Computed values

formula  space group  system  method  remark  result
Al3 Zr1  Pm-3m, #221  complex of the N interstitial and a vacant Al site  PBEsol + defect scattering theory  not checked against measurements  specific residual resistivity (dilute limit) 12.0 μΩ cm per at.%
amorphous oxide with a metal composition of In:Ga:Zn = 5:1:3  -  Zn atom (bonded to 5 O; 3.78 Å from the defect) at two interstitial H from a split H2 (charge 0; as one H on metal and a hydroxyl; the metals nearest to either H are Zn at 1.7 Å, Zn at 2.0 Å, In at 2.5 Å, In at 2.6 Å and In at 2.6 Å)  HSE06 on r2SCAN geometries  such values missed their lab check; a learned potential made the glass  ⁶⁷Zn quadrupolar coupling constant C_Q 10.6 MHz
α-cristobalite SiO2(101) with 4.9 OCH3 per 100 Å²  -  etch step (*O)3Si(OCH3) + HF(g) → (*O)2SiF(OCH3) + *OH (HF breaking the Si-O back bond), in-plane cell area of 1.63 nm²  r2SCAN+rVV10  the product has a lower form  r(Si–F) (newly formed bond, product) 1.60 Å; r(O–H) (newly formed bond, product) 0.96 Å
prereaction complex for gas-phase formation of Sn(CH3S)Cl and HCl from SnCl2 and CH3SH by protonolysis  -  singlet state  r2SCAN-D4//ωB97X-D3(BJ)  not checked against measurements  relative enthalpy at 298 K (vs. separated reactants) -69.2 kJ/mol
VSi2  P6222  He trapped at a vacancy of V, He next to 10 Si and 4 V  DFT (r2SCAN)  -  nearest He–Si separation 2.45 Å; nearest He–V separation 3.11 Å; off-centre distance of helium from the closest ideal vanadium site (vacated) 0.00 Å
amorphous form of Ga2O3  -  Ga atom (bonded to 5 O; 3.06 Å from the defect) at interstitial H (charge +1; as a hydroxyl; nearest metals Ga at 2.3 Å, Ga at 2.3 Å, Ga at 2.5 Å, Ga at 2.5 Å and Ga at 3.1 Å)  LAK on r2SCAN geometries  such values missed their lab check; a learned potential made the glass  ⁷¹Ga quadrupolar coupling constant C_Q -19.2 MHz
InGaZnO4 quenched into the amorphous state at 3 K ps⁻¹  -  nearest metal to an H on metal at an O vacancy holding one H (charge -1; with two electrons trapped on metals)  HSE06 on r2SCAN geometries  such values missed their lab check; a learned potential made the glass; some sites may ionize in a larger cell; some sites include a lasting rearrangement of the glass; most sites are probably less stable than at charge +1  mean absolute ⁶⁷Zn quadrupolar coupling constant C_Q over 14 sites where that atom is Zn 22.6 MHz; minimum magnitude of the ⁶⁷Zn quadrupolar coupling constant C_Q over 14 sites where that atom is Zn 14.6 MHz; ⁶⁷Zn C_Q magnitude (max of 14 Zn sites) 39.0 MHz; 1σ scatter of absolute ⁶⁷Zn C_Q values over 14 sites occupied by Zn 7.9 MHz; magnitude of the ⁶⁷Zn quadrupole coupling constant C_Q (e²qQ/h), mean of 11 sites bonded to 3 O and 1 H 22.4 MHz; magnitude of the ⁶⁷Zn quadrupole coupling constant C_Q (e²qQ/h), mean of 3 sites bonded to 4 O and 1 H 23.4 MHz
tetragonal rutile SnO2  -  complex of a Ga-on-Sn substitution and an In-on-Sn substitution, charge -1, spin 1/2, about Cs symmetry, nucleus: Sn with 6 O at 2.02 to 2.10 Å, 3.77 Å from the atom with the most spin  hybrid DFT (HSE06)  -  ∫(ρ↑ − ρ↓) dV over the atom's Voronoi cell 0.000 electrons
clean Rh(111)  -  band of the Al-C stretch of CH3 bonded to Al (mixed with the rock of CH3 bonded to Al; one mode per cell) at the reacting site before the step Cl* + AlMe2* → AlMe2Cl (earlier: AlMe2Cl monomer dissociates at its bond to Cl), simulation cell of 1.0 nm²  DFT-PBEsol  -  mean internuclear distance r of the bonds taking part in the stretch 1.953 Å
a single Ag adatom at a B step (with a triangular microfacet) of Ru(0001)  -  -  transition-state theory on PBEsol  the same calculation in r2SCAN+rVV10 missed its lab check on barriers; only a scale, as the barrier is under 3 kT  intralayer hop rate per path on the terrace, 100 °C 1e+11 s⁻¹; intralayer hop rate per path on the terrace, 250 °C 2e+11 s⁻¹; intralayer hop rate per path on the terrace, 400 °C 3e+11 s⁻¹
superlattice of alternating (110) layers of perovskite BaTiO3 and BaSnO3  -  period of 3 + 1 cation planes, relaxed to zero stress  DFT-PBEsol  not checked against measurements  ΔEf w.r.t. 0.75 BaTiO3 + 0.25 BaSnO3 (both perovskite) -0.1 meV per formula unit
SiH(NMe2)3 adsorbed on GaN(0001), with NH2 on three in four of the top Ga atoms and NH3 on the rest  -  adsorbed as the whole molecule, 0.95 per square nanometre  RPBE-D3//r2SCAN+rVV10  not checked against measurements; the slab has an unscreened polarization field  binding energy to the surface (negative if bound) -0.60 eV